DFT results

With PET-OMAD-S (machine-learned potential), we obtain for Hf substituting for Ti in TiV5 (C2/m) (1 in 4) a substitution energy of 0.45 eV.
Calculations on a Pb substitutional on In in In<sub>3</sub>Ti<sub>5</sub> (P6<sub>3</sub>/mcm) (1 in 12) with LDA (remark: doubtful: it includes the strain energy of another functional's geometry) yield a substitution energy of -0.26 eV.
With BEEF-vdW, we obtain for a Co substitutional on vanadium in AlB2-type vanadium diboride (1 in 8) (remark: doubtful: it includes the strain energy of another functional's geometry) a substitution energy of 2.69 eV.
Calculations on a S substitutional on P in rock-salt yttrium(III) phosphide (Fm-3m) (1 in 16) with WC (remark: doubtful: it includes the strain energy of another functional's geometry) yield a substitution energy of -1.63 eV.
With vdW-DF3-opt1, we obtain for an Au substitutional on Cu in Cu<sub>2</sub>La<sub>2</sub>O<sub>5</sub> (Pbam) (1 in 8) (remark: doubtful: it includes the strain energy of another functional's geometry) a substitution energy of 2.13 eV.
Calculations on a Ga substitutional on Sn in Sn<sub>2</sub>Zn<sub>2</sub>PSb<sub>3</sub> (C2) (1 in 8) with PET-OMat-S (machine-learned potential) yield a substitution energy of -0.16 eV.
Calculations on a Sb substitutional on As (site 2 of 2) in Ca<sub>8</sub>As<sub>5</sub>S (I-4) (1 in 10) with LDA (remark: doubtful: it includes the strain energy of another functional's geometry) yield a substitution energy of 0.57 eV.
Calculations on Si substituting for Sb in InAlPSb (Pmc21) (1 in 8) with GGA-PBEsol (remark: doubtful) yield a substitution energy of 0.66 eV.
With MACE-MPA-0 (machine-learned potential), we obtain for a Sb substitutional on Sn (next to 3 S, 2 Se and 1 Te) in Sn<sub>4</sub>S<sub>3</sub>Se<sub>2</sub>Te<sub>3</sub> (Cm) (1 in 8) a substitution energy of 0.62 eV.
With PET-OMat-S (machine-learned potential), we obtain for a Mo substitutional on vanadium in PtV<sub>2</sub>Si<sub>2</sub> (P4/mbm) (1 in 12) a substitution energy of 0.45 eV.
With GGA-PBEsol, we obtain for F substituting for O (site 4 of 5) in ScAlTiO5 (Cmc21) (1 in 30) a substitution energy of 0.29 eV.
With PET-OMAD-S (machine-learned potential), we obtain for an Au substitutional on Rh (13-fold site) in Rh<sub>3</sub>Sc<sub>2</sub>Y (P4/mmm) (1 in 12) a substitution energy of 0.34 eV.
Calculations on a Cl substitutional on S (site 3 of 3) in Sn<sub>2</sub>ZrS<sub>3</sub>Se<sub>3</sub> (P3m1) (1 in 12) with LDA (remark: doubtful: it includes the strain energy of another functional's geometry) yield a substitution energy of -0.53 eV.
Calculations on Fe substituting for Cu in Ca3Cu2Al7 (C2/m) (1 in 6) with HSE06 (remark: doubtful) yield a substitution energy of 0.61 eV.
With optB88-vdW, we obtain for a La substitutional on Ba (12-fold site) in IrSr<sub>6</sub>Ba<sub>8</sub> (R-3) (1 in 16) (remark: doubtful: it includes the strain energy of another functional's geometry) a substitution energy of 0.26 eV.
Calculations on Mg substituting for Mo in A15 Mo3Sn (Pm-3n) (1 in 24) with r2SCAN+SOC yield a substitution energy of 0.78 eV.
Calculations on a Mn substitutional on Ti (14-fold site) in Ti<sub>3</sub>SiC (Cmcm) (1 in 18) with HSE06 (remark: doubtful) yield a substitution energy of 1.61 eV.
With PET-OMat-S (machine-learned potential), we obtain for a W substitutional on Ti in Al<sub>2</sub>Cu<sub>2</sub>NiPtTi<sub>2</sub> (P-4m2) (1 in 8) a substitution energy of 2.21 eV.
With vdW-DF-cx, we obtain for Mo substituting for Ta (next to 3 Ge, 5 Si, 2 Ta and 2 Ti) in Ta2Ti6Si5Ge3 (Pm) (1 in 4) (remark: doubtful: it includes the strain energy of another functional's geometry) a substitution energy of 0.37 eV.
With MACE-MPA-0+D3(BJ) (machine-learned potential), we obtain for a Cd substitutional on Zn in zinc metagermanate ilmenite (1 in 8) a substitution energy of 0.86 eV.
With OFR2, we obtain for a Pb substitutional on Sc in Sc<sub>2</sub>BaO<sub>4</sub> (I4<sub>1</sub>/amd) (1 in 8) (remark: doubtful: it includes the strain energy of another functional's geometry) a substitution energy of 6.70 eV.
With GGA-PBEsol, we obtain for an As substitutional on Se in Hg<sub>3</sub>CdSeTe<sub>3</sub> (R3m) (1 in 4) (remark: doubtful) a substitution energy of 1.02 eV.
With r²SCAN, we obtain for a P substitutional on C (next to 3 Ta and 3 Ti) in Ti<sub>2</sub>TaC<sub>3</sub> (P-3m1) (1 in 12) a substitution energy of 1.73 eV.
Calculations on Ni substituting for V in VCo3 (Pm-3m) (1 in 8) with MACE-MPA-0 (machine-learned potential) yield a substitution energy of 1.37 eV.
With GGA-PBEsol, we obtain for a Li substitutional on In (11-fold site) in In<sub>3</sub>Pt<sub>2</sub> (P-3m1) (1 in 18) (remark: doubtful) a substitution energy of -0.33 eV.
Calculations on a Sb substitutional on Cu in ZnCuBa<sub>2</sub>O<sub>4</sub> (P4/mmm) (1 in 4) with BEEF-vdW (remark: doubtful: it includes the strain energy of another functional's geometry) yield a substitution energy of 0.53 eV.
With r²SCAN, we obtain for Zn substituting for Ge in alpha-GeTe (R3m) (1 in 16) a substitution energy of -0.43 eV.
With r²SCAN, we obtain for a Re substitutional on Ta (7-fold site) in Ta<sub>3</sub>B<sub>4</sub> (Immm) (1 in 15) a substitution energy of 1.63 eV.
Calculations on an In substitutional on vanadium in zircon-type bismuth vanadium tetraoxide (1 in 6) with HSE06 (remark: doubtful: it includes the strain energy of another functional's geometry) yield a substitution energy of 8.77 eV.
With SevenNet-l3i5 (machine-learned potential), we obtain for a Bi substitutional on Sn in SnSr<sub>4</sub>O<sub>6</sub> (R-3c) (1 in 4) a substitution energy of 2.50 eV.
Calculations on Ag substituting for Mg in Mg2Rh5ZnB2 (P4/mbm) (1 in 8) with r²SCAN yield a substitution energy of 1.90 eV.
With SevenNet-0 (machine-learned potential), we obtain for Sb substituting for Ti in A15 Ti3Ir (Pm-3n) (1 in 24) a substitution energy of 0.08 eV.